A (11-1) slab of K2Mg2O3 (No. 14) was studied in DFT-r2SCAN, where its surface energy equals 0.83 J m-2.

Within DFT-HSE06, Ba2PbO3 (P-1) is found to have a calculated lowest direct bandgap of 3.67 eV, a ρ of 6.43 g/cm3 and a signed distance to the hull of all other phases (positive above) of 40 meV per atom.

Within DFT-r2SCAN, Mg6Sn2Ge (No. 164) is found to have a net spin moment of 0.00 μB per atom.

Within DFT-r2SCAN, MgPt2Zn4 (No. 136) is found to have a ρ of 10.12 g/cm3, a signed distance to the hull of all other phases (positive above) of 83 meV per atom, a cohesive energy per atom of 3.17 eV/atom and an electronic density of states at the Fermi level N(EF) of 0.38 per eV per atom.

Within DFT-r2SCAN, Ni7Ge4 (No. 44) is found to have a net spin moment of 0.00 μB per atom.

Within Boltzmann equation in r²SCAN, with Ca's mass set to 137.3, Ca4OF6 (P42/nmc) (temperature: 300, mass of: Ca, mass: 137.3) is found to have a κl,avg (300 K, BTE, r2SCAN, mass of one element modified) of 4.45 W/m·K, a r2SCAN Boltzmann-transport lattice thermal conductivity κl along the best-conducting direction at room temperature after mass substitution on one element of 4.51 W/m·K, a κ_lat along the lowest-conductivity axis (T = 300 K, BTE, r²SCAN, mass of one atomic species changed) of 4.35 W/m·K, a ratio of maximum to minimum directional lattice thermal conductivity at room temperature from the Boltzmann transport equation with r2SCAN and an altered atomic mass for one element of 1.04, an orientationally averaged lattice thermal conductivity κl at room temperature with monoisotopic elements and mass substitution on one species (Peierls–Boltzmann equation, r2SCAN) of 4.49 W/m·K and a mean relative phonon linewidth at room temperature (BTE, r2SCAN, one element's mass changed) of 3.35 %.

Cu2ZnGeTeS3 (No. 1) (temperature: 300) was studied in derived from AMSET without the carriers' screening of phonons (r²SCAN's bands fitted to HSE06's, with spin-orbit coupling), and from the phonons' Boltzmann equation (r²SCAN+rVV10), where its maximum n-type thermoelectric figure of merit at 900 K (κL scaled from 300 K) equals 0.535.

Zr3TaN2 (R-3m) was studied in DFT-r2SCAN, where its average volume per atom equals 15.2 Å3/atom.

Y7Cu2Te2 (No. 44) was studied in r²SCAN+rVV10, where its shear modulus G equals 32 GPa and its E-modulus equals 82 GPa.

Cu4AgSn (No. 216) was studied in DFT-r2SCAN, where its shear modulus G equals 34 GPa and its E-modulus equals 94 GPa.

Within DFT-r2SCAN, ZrCuSiAs-type LaZnAsO (No. 129) is found to have a κL along the highest-κ direction at room temperature (r2SCAN, BTE) of 7.61 W/m·K and a lattice thermal conductivity enhancement on isotopic purification at room temperature (r2SCAN) of 0.73 %.

Cd3BeSe4 (No. 215) was studied in r²SCAN+rVV10, where its formation enthalpy equals -0.74 eV/atom.